| compound | space group | method | remark | energy relative to the composition-weighted average of TiS₂ and ZrS₂ in their P21/c forms [meV/atom] |
|---|---|---|---|---|
| triclinic ZrTi₃S₈ | P1 | HSE06 | doubtful: it includes the strain energy of another functional's geometry | 15.02 |